{"formula": "free-standing (011) slab of polar orthorhombic (Pca21) HfO2 with 8 cation layers", "case": "polar axis c, bare", "xc": "r2SCAN+rVV10", "remark": "not checked against measurements; it may have no barrier to the lower form; only metastable", "mean QTAIM charge of the cations in cation plane 7 from the surface at the positive end of the polarization [e]": 2.64, "mean QTAIM charge of the cations in cation plane 8 from the surface at the positive end of the polarization [e]": 2.60}